SrGe₃S₄ (space group No. 6)
functional: r2SCAN
C11: 56.6 GPa
C12: 37.5 GPa
C13: 19.8 GPa
C22: 85.7 GPa
C23: 17.0 GPa
C33: 76.9 GPa

LaY₂HfN₄ (space group No. 10)
functional: r2SCAN
calculated Eg^SOC: 0.00 eV

K2LiMnO4 (space group C2/m)
functional: r2SCAN+U
total magnetic moment per atom: 0.25 μ_B/atom

C₂H₆AuO₂PS₂ (space group No. 2)
functional: r2SCAN+rVV10
hole effective mass along the c axis: 0.26 mₑ

Y₄AgAl₁₂ (space group No. 229)
functional: r2SCAN
number of electrons in occupied 4d states per Y atom: 2.5
Y 4d-band center vs. EF (occupied states): -2.46 eV
number of electrons in occupied 4d states per Ag atom: 9.7
Ag 4d-band center vs. EF (occupied states): -6.33 eV
number of electrons in occupied 3p states per Al atom: 2.1
Al 3p-band center vs. EF (occupied states): -3.41 eV

Zr₄PdPt (space group No. 65)
functional: r2SCAN
interband ε2 at 0.5 eV: 40
interband ε2 at 0.75 eV: 45
interband ε2 at 1 eV: 40
interband ε2 at 1.25 eV: 32
interband ε2 at 1.5 eV: 34
interband ε2 at 2 eV: 27

Nb₂InB (space group No. 194)
functional: r2SCAN
lightness (L*): 73
a*: 2
b* coordinate in CIELAB colour space: -2
CIE 1976 a,b chroma: 3

BaPtP (space group No. 187)
functional: r2SCAN
closest Pt–P contact distance: 2.40 Å
closest Ba–Pt contact distance: 3.41 Å